Calculated properties

CaCuN (No. 131); HSE06; calculated least direct gap 1.43 eV
ZrPdSi (No. 62); PBEsol; net moment 0.00 μB per atom